At the r²SCAN level, CrHfN in P4/nmm shows a nearest neighbours (Cr–N) of 2.09 Å and a nearest neighbours (Hf–N) of 2.22 Å.

At the r²SCAN level, Zr2CoCuZn in P21/m shows a nearest neighbours (Co–Zn) of 2.46 Å, a nearest neighbours (Cu–Zn) of 2.48 Å and a nearest neighbours (Zr–Co) of 2.59 Å.

According to r²SCAN, MnCu14Au in Amm2 has a nearest neighbours (Cu–Cu) of 2.49 Å, a nearest neighbours (Cu–Au) of 2.57 Å and a nearest neighbours (Mn–Cu) of 2.57 Å.

According to r2SCAN+U, RbBaNpO4 in I4mm has a nearest neighbours (Np–O) of 2.01 Å, a nearest neighbours (Ba–O) of 2.69 Å and a nearest neighbours (Rb–O) of 2.72 Å.

At the r2SCAN+rVV10 level, La5PS4 in I4/mmm shows a nearest neighbours (La–S) of 2.93 Å and a nearest neighbours (La–P) of 2.95 Å.

At the r²SCAN level, ScNi4Ag in F-43m shows a nearest neighbours (Ni–Ni) of 2.39 Å, a nearest neighbours (Ni–Ag) of 2.81 Å and a nearest neighbours (Sc–Ni) of 2.81 Å.

According to r2SCAN+rVV10, Rb3Ca2USe6 in C2/m has a nearest neighbours (U–Se) of 2.78 Å, a nearest neighbours (Ca–Se) of 2.96 Å and a nearest neighbours (Rb–Se) of 3.37 Å.

According to r²SCAN, Sr3GaN3 in P63/m has a nearest neighbours (Ga–N) of 1.91 Å and a nearest neighbours (Sr–N) of 2.55 Å.

According to r2SCAN+rVV10, RbNaMoS4 in P21/m has a nearest neighbours (Mo–S) of 2.17 Å, a nearest neighbours (Na–S) of 2.88 Å and a nearest neighbours (Rb–S) of 3.28 Å.

According to r²SCAN, MgNiSi in P4/nmm has a nearest neighbours (Ni–Si) of 2.31 Å and a nearest neighbours (Mg–Ni) of 2.75 Å.

At the r2SCAN+rVV10 level, C5H4OS3 in P21/c shows a nearest neighbours (C–H) of 1.09 Å, a nearest neighbours (C–O) of 1.21 Å, a nearest neighbours (C–C) of 1.35 Å and a nearest neighbours (C–S) of 1.72 Å.

According to r²SCAN, FeCu3Zn4 in P4/mmm has a nearest neighbours (Cu–Zn) of 2.57 Å and a nearest neighbours (Fe–Zn) of 2.63 Å.

According to r²SCAN, MgHfCoRh in F-43m has a nearest neighbours (Hf–Co) of 2.71 Å, a nearest neighbours (Mg–Co) of 2.71 Å and a nearest neighbours (Mg–Rh) of 2.71 Å.

According to r²SCAN, Ca3YIn2 in Pmc21 has a nearest neighbours (Ca–In) of 3.13 Å and a nearest neighbours (Y–In) of 3.26 Å.

According to r²SCAN, ScNiAs in Pnma has a nearest neighbours (Ni–As) of 2.41 Å and a nearest neighbours (Sc–As) of 2.72 Å.

At the r2SCAN+rVV10 level, K3NaMg2Cl8 in P-3m1 shows a nearest neighbours (Mg–Cl) of 2.27 Å, a nearest neighbours (Na–Cl) of 2.67 Å and a nearest neighbours (K–Cl) of 2.94 Å.

According to r2SCAN+rVV10, Zn3PBr2F in Pm has a nearest neighbours (Zn–F) of 1.90 Å, a nearest neighbours (Zn–P) of 2.25 Å and a nearest neighbours (Zn–Br) of 2.51 Å.

At the r²SCAN level, ZrCoZnIn in F-43m shows a nearest neighbours (Co–In) of 2.78 Å, a nearest neighbours (Zr–Co) of 2.78 Å and a nearest neighbours (Zr–Zn) of 2.78 Å.

According to r2SCAN+U, Bi2ZnVO6 in P4mm has a nearest neighbours (V–O) of 1.69 Å, a nearest neighbours (Zn–O) of 1.88 Å and a nearest neighbours (Bi–O) of 2.28 Å.

At the r²SCAN level, Sr2Zn2GeSi in P-6m2 shows a nearest neighbours (Zn–Ge) of 2.49 Å, a nearest neighbours (Zn–Si) of 2.49 Å and a nearest neighbours (Sr–Zn) of 3.35 Å.

At the r²SCAN level, CaLuIO6 in P-31c shows a nearest neighbours (I–O) of 1.88 Å, a nearest neighbours (Lu–O) of 2.21 Å and a nearest neighbours (Ca–O) of 2.41 Å.

According to r²SCAN, La2PtSi in Amm2 has a nearest neighbours (Pt–Si) of 2.67 Å, a nearest neighbours (La–Pt) of 3.13 Å and a nearest neighbours (La–Si) of 3.14 Å.

According to r²SCAN, PdHg4 in Im-3m has a nearest neighbours (Pd–Hg) of 2.72 Å.

At the r²SCAN level, La2CeAu2Zn2Si4 in Immm shows a nearest neighbours (Si–Si) of 2.37 Å, a nearest neighbours (Au–Si) of 2.46 Å, a nearest neighbours (Zn–Si) of 2.55 Å, a nearest neighbours (Ce–Au) of 3.21 Å and a nearest neighbours (La–Si) of 3.24 Å.